Task: estimate the PET-MAD-S 1.6 (machine-learned potential) result for Na2Li4Ac2BiSb3 in Cm.
Answer: B0 34 GPa

Q: What does PBEsol give for tetragonal TiMn2Fe5 in I4/mmm (+1.5% (001) biaxial strain) (remark: doubtful: it relaxed to a cell whose proportions differ from the given one's by over 8%)?
A: The calculated band-gap energy is 0.00 eV.

Task: estimate the WC result for cubic TiRuRhTl in F-43m (in the TiRuRhAl lattice).
Answer: density of states within about 0.2 eV of the Fermi energy 0.157 states/eV per atom and Fermi velocity averaged over the Fermi surface 3.838 10⁵ m/s

Q: What does HSE06 give for trigonal CsAg2TlSe2 in P-3m1?
A: The volume per atom is 29.9 Å3/atom.

Task: estimate the PBEsol result for ScHfP in P4/nmm.
Answer: formation energy from the elements -1.02 eV atom⁻¹

Q: What does MS2 give for orthorhombic ordered Mo0.75W0.25Te2 in Imm2 (+1.5% biaxial strain parallel to (010), zero out-of-plane strain)?
A: The electron effective mass m* is 0.73 mₑ.

Task: estimate the SevenNet-l3i5 (machine-learned potential) result for orthorhombic Mo2WCo5Ni4 in Pmm2.
Answer: B0 274 GPa

Q: What does MACE-MPA-0 (machine-learned potential) give for trigonal Co2Pd7 in P-31m?
A: The lowest zone-centre optic mode frequency (negative when imaginary) is 74.12 cm^-1.